DFT-PBE gives monoclinic WSeO$_6$ (space group P2$_1$) (remark: doubtful) a hole effective mass (harmonic mean over directions) of 2.010 m_0.

GLLB-SC gives trigonal ordered Ga$_{0.5}$Al$_{0.5}$N (space group P3m1) ((0001) in-plane biaxial strain of -3%, no out-of-plane cell relaxation) a hole effective mass (harmonic mean over directions) of 0.792 m_0.